Simulation summary

At the r2SCAN level, Ag at the coincidence interface of Ir(111) with cubic (3C) SiC(111) terminated by Si (1 solute per 0.77 nm², 4:3 surface unit cell match, twist angle 30°, SiC strain 1.9% and 1.9%) (remark: not checked against measurements; an idealized interface, with no sites tried inside the SiC; the conductor would break within itself first) shows a ΔE_seg (free surface) for a solute moving from a bulk Ir substitutional site onto the Ir fracture surface, negative if bound of -1.28 eV.
According to r2SCAN, Mg at the Ir(111)/α-quartz SiO2(0001) coincidence interface with O-terminated SiO2 (1 solute per 0.83 nm², 13:4 surface unit cell match, twist angle 13.9°, SiO2 strain -0.4% and -0.4%) (remark: not checked against measurements; an idealized interface, with no sites tried inside the SiO2; the partner has distorted; a lower, rearranged form isn't counted; the fracture surfaces are metastable; the bare oxygen-rich face may have a lower form) has a ΔE_seg (free surface) for a solute moving from a bulk Ir substitutional site onto the Ir fracture surface, negative if bound of -0.85 eV.
According to r2SCAN, W-segregated Ir(111)/wz-AlN(000-1) coincidence interface, N-terminated (1 solute per 0.77 nm², 4:3 surface unit cell match, twist angle 30°, AlN strain 1% and 1%) (remark: not checked against measurements; an idealized interface, with no sites tried inside the AlN; the fracture surfaces are metastable; includes a transfer of charge that parted faces wouldn't have) has a ΔE_seg^s, bulk Ir substitutional site → AlN fracture surface (negative if segregation is favored) of -0.13 eV.
According to r2SCAN, ruthenium at the Σ7 (321)[-111] symmetric tilt grain boundary in fcc iridium (solute coverage of one atom per 0.83 nm²) (remark: not checked against measurements) has a free surface segregation energy E_seg (bulk Ir substitutional reference, most stable site on either fracture surface, exothermic negative) of -0.08 eV.
According to r2SCAN, zinc at the coincidence-lattice interface of iridium (111) with the nitrogen-terminated (111) face of TiN (1 solute per 1.02 nm², 16:13 surface unit cell match, twist angle 13.9°, TiN strain 0.8% and 0.8%) (remark: not checked against measurements; an idealized interface, with no sites tried inside the TiN) has a ΔE_seg^s, bulk Ir substitutional site → TiN fracture surface (negative if segregation is favored) of -0.19 eV.